First-principles data

PET-OMat-S (machine-learned potential) predicts that monoclinic WReS2TeSe in Pm (remark: doubtful: it includes the strain energy of another functional's geometry) has an excess enthalpy over a mechanical mixture of Pm WReS2Se2 and Pm WReS2Te2 of -1.559 meV per atom.

PBE+D3(BJ) gives monoclinic ordered WReS2Te1.5Se0.5 in Pm (remark: doubtful: the cell and its end members may not have kept one structure) an excess enthalpy over a mechanical mixture of Pm WReS2Se2 and Pm WReS2Te2 of -3.002 meV per atom.